Formula; Case; Functional; Remark; Bader charge of Zr (ground state) [e]; Bader charge of Zr (with the core hole, counting its charge) [e]; Range of the initial-state Zr 3d5/2 shifts over the like atoms (highest less lowest) [eV]
clean monoclinic ZrO2(-111) surface; "surface Zr atom (bonded to 6 O, and to Cl of the adsorbate; 1.3 Å below the adsorbate-free surface's top heavy atom; one of 4 alike) beside reacted SiCl4 (split into Cl3Si (on O and Zr) and Cl (on Zr)), at a coverage of 0.75/nm²"; r²SCAN on r²SCAN+rVV10 geometries; other products may be lower; 2.63; 2.65; 0.37